First-principles data

| Crystal | System | Theory | Remark | Reaction energy per added molecule (on going from 4.02 to 4.60 per nm², negative if favourable) [eV] | Reaction energy per added molecule (on going from 4.60 to 5.36 per nm², negative if favourable) [eV] |
|---|---|---|---|---|---|
| bare Rh(111) | ordered monolayer of the amine C4H11N (R-NH2 → RNH2*, R = butyl) | r2SCAN+rVV10 on rev-vdW-DF2 geometries | not checked against measurements; a small difference, which magnifies errors | -0.6 | -1.0 |